Calculated properties

At the r²SCAN level, CdInAlTe$_4$ in I$\bar{4}$ shows an E$_{form}$ of -0.55 eV per atom.
According to vdW-DF2, HfSnSe$_4$ in P2/m (in the unit cell of HfTiSe$_4$) has a near-Fermi-level density of states (DOS, window half-width ≈ 0.2 eV) of 0.309 states/eV per atom.
According to HSEsol, ZrPtPdZn in Imm2 (remark: without LO-TO splitting) has a maximum zone-center phonon frequency (no LO-TO splitting) of 195 cm-1.
At the MACE-MPA-0 (machine-learned potential) level, TiNbCr$_4$ in F$\bar{4}$3m (remark: without LO-TO splitting) shows a maximum zone-center phonon frequency (no LO-TO splitting) of 313 cm-1.
According to r²SCAN+SOC, LaScIn4 in P6/mmm has an E$_{form}$ of -0.54 eV per atom.
At the HSE level, Ag in R$\bar{3}$m (remark: doubtful) shows an average v$_F$ of 15.53 10⁵ m/s.
According to GGA-PBEsol, ordered K$_{1.5}$Rb$_{0.5}$AuSb in Pm has a calculated band gap of 0.91 eV.
At the PET-OMat-S (machine-learned potential) level, Fe4Al3 in I4/mmm (+3% uniaxial strain along [001]) shows an atomic volume of 12.6 Å³/atom.